{"compound": "amorphous In-Ga oxide (In:Ga = 1:5)", "system": "Ga atom (bonded to 5 O and 1 H; to 6 O without the defect; 2.19 Å from the defect) at an O vacancy holding one H (charge -1; as H on metal; the missing O was bonded to 3 Ga; nearest metals Ga at 2.0 Å, Ga at 2.2 Å, Ga at 2.2 Å, Ga at 3.4 Å and In at 3.5 Å)", "method": "r²SCAN", "remark": "such values missed their lab check; a learned potential made the glass; it may ionize in a larger cell; metals trap two of the electrons, and in HSE06 such forms are almost never as stable as charge +1", "quadrupole coupling C_Q of ⁷¹Ga [MHz]": -14.6, "field-gradient asymmetry η": 0.64}